{"compound": "NaLiCaBr4", "space_group": "Cm", "method": "DFT-HSE06", "remark": "doubtful: it includes the strain energy of another functional's geometry", "ΔH_mix relative to Li2CaBr4 (C2/m) and Na2CaBr4 (C2/m) [meV/atom]": 15.85}